Simulation summary

crystal & symmetry & system & experiment & theory & result \\
\hline
CdI2-type GeS$_{2}$ & - & - & GeS2 (phase not stated): density 2.9 g/cm³ & r²SCAN+D3(BJ) & mass density 3.858 g cm⁻³; mean distance to the closest neighbouring atom 2.401 angstrom; unit cell dimension a 3.405 angstrom; unit cell dimension c 5.862 angstrom; d$_{min}$(Ge–any atom) 2.401 angstrom \\
fcc Co & - & [001] axis strained uniaxially by -3% & unstrained Co (fcc, Fm-3m): density 8.8 g/cm³ (298 K) & GGA-PBEsol & mass density 9.432 g cm⁻³; mean distance to the closest neighbouring atom 2.432 angstrom; minimum distance from Co to its nearest neighbors 2.432 angstrom; longest Co–neighbour distance in the first coordination sphere 2.483 angstrom; strain averaged over the two transverse directions 1.187 % \\
CoSr$_{2}$O$_{2}$ClI & I4mm, #107 & - & - & r2SCAN meta-GGA & mass density 4.887 g cm⁻³; mean distance to the closest neighbouring atom 2.470 angstrom; unit cell dimension a 4.066 angstrom; unit cell dimension c 17.62 angstrom; average nearest-neighbor distance at the 4-coordinate Co site 2.035 angstrom \\
Cu$_{5}$Ni$_{4}$Ti & P4/mmm, #123 & - & - & GGA-PBEsol & mass density 8.737 g cm⁻³; mean distance to the closest neighbouring atom 2.436 angstrom; unit cell dimension a 2.844 angstrom; unit cell dimension c 14.11 angstrom; average distance from the Cu site to its first coordination shell 2.419 angstrom \\
GaInAg$_{2}$SeTe$_{3}$ & P1, #1 & P1 ordering, 50% unlike pairs & - & r2SCAN meta-GGA & mass density 5.792 g cm⁻³; mean distance to the closest neighbouring atom 2.611 angstrom; unit cell dimension a 7.690 angstrom; unit cell dimension b 7.697 angstrom; unit cell dimension c 8.844 angstrom \\
Ni5CuGe2 & R-3m & - & - & r2SCAN meta-GGA & mass density 9.298 g cm⁻³; mean distance to the closest neighbouring atom 2.427 angstrom; unit cell dimension a 3.986 angstrom; unit cell dimension c 19.56 angstrom; average nearest-neighbor distance at the 8-coordinate Ge site 2.443 angstrom \\
Ta$_{2}$MgO$_{6}$ & Cmmm, #65 & - & - & r2SCAN meta-GGA & mass density 7.742 g cm⁻³; mean distance to the closest neighbouring atom 1.951 angstrom; unit cell dimension a 6.607 angstrom; unit cell dimension b 6.724 angstrom; unit cell dimension c 9.312 angstrom; average nearest-neighbor distance at the 6-coordinate Mg site 2.100 angstrom \\
Hg$_{3}$SeTe$_{2}$ & Cc, #9 & - & - & r2SCAN meta-GGA & mass density 7.729 g cm⁻³; mean distance to the closest neighbouring atom 2.743 angstrom; unit cell dimension a 7.894 angstrom; unit cell dimension b 13.69 angstrom; unit cell dimension c 7.892 angstrom; β (conventional cell) 109.4 deg \\
Zr$_{4}$C & Pm-3m, #221 & - & - & r2SCAN meta-GGA & mass density 6.314 g cm⁻³; mean distance to the closest neighbouring atom 2.506 angstrom; unit cell dimension a 4.628 angstrom; average nearest-neighbor distance at the 6-coordinate C site 2.314 angstrom \\
Nb$_{4}$N$_{3}$ & R-3m, #166 & - & NbN0.75 (alloy, γ, I4/mmm): density 8.32 g/cm³ (pycnometric) & r2SCAN meta-GGA & mass density 8.183 g cm⁻³; mean distance to the closest neighbouring atom 2.180 angstrom; unit cell dimension a 3.111 angstrom; unit cell dimension c 30.05 angstrom; average distance from the Nb site to its first coordination shell 2.195 angstrom \\
AuWBa$_{2}$O$_{6}$ & C2/m, #12 & - & - & r2SCAN meta-GGA & mass density 8.199 g cm⁻³; mean distance to the closest neighbouring atom 2.089 angstrom; unit cell dimension a 10.84 angstrom; unit cell dimension b 5.619 angstrom; unit cell dimension c 5.671 angstrom; β (conventional cell) 118.2 deg \\
TiTa5Al2 & P-4m2 & - & - & r2SCAN meta-GGA & mass density 12.12 g cm⁻³; mean distance to the closest neighbouring atom 2.645 angstrom; unit cell dimension a 5.184 angstrom; unit cell dimension c 5.130 angstrom; average nearest-neighbor distance at the 14-coordinate Ta site 3.000 angstrom \\
FeMnWReTa$_{4}$ & Pmm2, #25 & - & - & GGA-PBEsol & mass density 16.55 g cm⁻³; mean distance to the closest neighbouring atom 2.640 angstrom; unit cell dimension a 3.126 angstrom; unit cell dimension b 13.27 angstrom; unit cell dimension c 8.740 angstrom; average nearest-neighbor distance at the 8-coordinate Fe site 2.677 angstrom \\
CaAu4In2 & I4/mmm & - & - & r2SCAN meta-GGA & mass density 12.09 g cm⁻³; mean distance to the closest neighbouring atom 2.861 angstrom; unit cell dimension a 7.108 angstrom; unit cell dimension c 5.752 angstrom; average nearest-neighbor distance at the 10-coordinate In site 2.929 angstrom \\
Zn$_{2}$CuCdSe$_{4}$ & I-42m, #121 & - & - & r2SCAN meta-GGA & mass density 5.499 g cm⁻³; mean distance to the closest neighbouring atom 2.438 angstrom; unit cell dimension a 5.691 angstrom; average nearest-neighbor distance at the 4-coordinate Cd site 2.635 angstrom \\
HfCdN$_{2}$ & I4$_{1}$/amd, #141 & - & - & r2SCAN meta-GGA & mass density 10.43 g cm⁻³; mean distance to the closest neighbouring atom 2.209 angstrom; unit cell dimension a 4.520 angstrom; unit cell dimension c 9.936 angstrom; average nearest-neighbor distance at the 6-coordinate Cd site 2.447 angstrom \\